Simulation summary

crystal & theory & remark & result \\
\hline
monolayer GaGeTe stacked on monolayer GaSe & r2SCAN+rVV10 with HSE06 band edges & this method failed a lab check: barrier for holes & valence band offset E_v(GaSe) − E_v(GaGeTe) -1.05 eV \\
monolayer HfSeS stacked on monolayer HfSe2 & r2SCAN+rVV10 with HSE06 band edges & this method failed a lab check: barrier for holes & valence band offset E_v(HfSe2) − E_v(HfSeS) 0.259 eV \\
monolayer PtSSe stacked on monolayer phosphorene & r2SCAN+rVV10 with HSE06 band edges & this method failed a lab check: barrier for holes & valence band offset E_v(phosphorene) − E_v(PtSSe) 0.583 eV \\